compound	symmetry	case	theory	cubic anharmonicity of the forces at classical thermal amplitudes as a percentage of the harmonic term	percentage share of four-phonon interactions in the scattering of heat-conducting phonons	off-diagonal contribution to lattice thermal conductivity in percent
Ca2(BO3)Cl	P21/c	at 600 K	r2SCAN meta-GGA	20	15	26
Zr2Ni2GaBi	I-42d, #122	at T = 300 K	r2SCAN meta-GGA	13	3	2
zirconium nitride bromide	Pmmn, #59	at T = 300 K	r2SCAN+rVV10	13	19	1
MnInCr4S8	F-43m	at 600 K	r2SCAN meta-GGA	26	7	6
ScV(PO4)2	C2/m, #12	at T = 600 K	r2SCAN+U	19	8	9
CsMnP	P4/nmm	at 300 K	r2SCAN+rVV10	21	11	1
Y6IrO12	R-3, #148	at T = 300 K	r2SCAN meta-GGA	14	7	8
SrPtO3	Cmcm, #63	at T = 600 K	r2SCAN meta-GGA	20	10	2